Simulation summary

TiTa2Si4Ge2 (P1)
functional: DFT-PBEsol
average DOS within approximately ±0.4 eV of the Fermi level: 0.280 states/eV per atom
enthalpy of mixing ΔH_mix from the C222 end members TiTa2Ge6 and TiTa2Si6: 16.00 meV per atom

LiAuC2 (P-6m2), (11-20)-oriented surface, 5.6-Å-thick slab
functional: DFT-PBEsol
surface energy per unit area: 0.29 J m-2

La8RhGe5 (I-4), Rh_La× (9-fold site), relative to the pure elements, supercell of 28 atoms
functional: TM
remark: doubtful: it includes the strain energy of another functional's geometry
E_f: 1.99 eV

La2Rh3Ge (P6_3/mmc)
functional: DFT-HSE06
average DOS within approximately ±0.4 eV of the Fermi level: 0.535 states/eV per atom

HfIr6Ga5 (Immm), Ir_Ga× (next to 6 Ga and 8 Ir), relative to the pure elements, supercell of 24 atoms
functional: DFT-HSE06
remark: doubtful: it includes the strain energy of another functional's geometry
E_f: 1.50 eV

Cu8Ti2Pt (C2/m)
functional: DFT-r2SCAN
crystallographic density Dx: 9.441 g/cm³
average nearest-neighbor distance: 2.577 angstrom
a-axis length: 8.252 angstrom
unit-cell parameter b: 3.667 angstrom
c: 9.657 angstrom
conventional unit-cell parameter β: 105.8 degrees

IrCo3Ni (R3m), (11-20)-oriented surface, 6.4-Å-thick slab
functional: MACE-MPA-0 (machine-learned potential)
surface energy per unit area: 2.38 J m-2

HfTiP (P31m), V_P× (next to 6 Hf and 3 Ti), simulation box of 27 atoms
functional: DFT-PBEsol
average DOS within approximately ±0.4 eV of the Fermi level: 0.707 states/eV per atom